{"compound": "wurtzite gallium(III) nitride", "space_group": "P6₃mc", "system": "Cd substitutional on Ga paired with a Fe substitutional on Ga (CdGa–FeGa), charge 0, spin 2, about C1 symmetry, nucleus: Ga with 4 N at 1.93 to 1.98 Å, 3.18 Å from the atom with the most spin", "method": "PBEsol on HSE06 geometries", "remark": "the isotropic part lacks core polarization", "gallium-69 contact hyperfine constant [MHz]": 14.6, "anisotropic part (A∥ − a_iso)/2 of the ⁶⁹Ga hyperfine interaction [MHz]": 1.77}
{"compound": "β-gallium(III) oxide", "system": "Mg substitutional on Ga paired with a Zn substitutional on Ga (MgGa–ZnGa), charge 0, spin 1, on the Ga site with 4 O at a mean 1.84 Å and the Ga site with 6 O at a mean 2.00 Å, about C1 symmetry, nucleus: Ga with 4 O at 1.81 to 1.89 Å, 1.89 Å from the atom with the most spin", "method": "PBEsol on HSE06 geometries", "remark": "the ground state is unsure; the isotropic part lacks core polarization", "gallium-69 contact hyperfine constant [MHz]": -32.7, "anisotropic part (A∥ − a_iso)/2 of the ⁶⁹Ga hyperfine interaction [MHz]": -0.66}